Q: What does DFT-PBEsol give for Zr2Se3 (space group R-3)?
A: The density of states within about 0.2 eV of the Fermi level is 0.426 states/eV per atom.